Computed values

crystal; symmetry; theory; remark; heat of formation [eV/atom]
YHOSe; P21/m; OFR2; doubtful: it includes the strain energy of another functional's geometry; -2.06